Computed values

DFT-PBEsol predicts that the (110) Heusler ScCu2Ga surface (10.8 Å film) has a work function of 3.9 eV.

mBEEF gives a (010) surface slab of Fe2CoPt3 (about 11 Å thick ({110} on the underlying tetragonal axes)) a density of states within about 0.2 eV of the Fermi level of 0.652 states/eV per atom, a spin polarisation near the Fermi level of -55.88 % and a largest spin moment on one atom of 3.310 μB.

vdW-DF2 gives Si replacing Pt (SiPt) in NiAs-type PtSn (1 in 16) (remark: doubtful: it includes the strain energy of another functional's geometry) a substitution energy of 1.9 eV.

DFT (LDA) predicts that Mg2Pt3Si (space group R-3m) has a density of states within about 0.4 eV of the Fermi level of 0.265 states/eV per atom.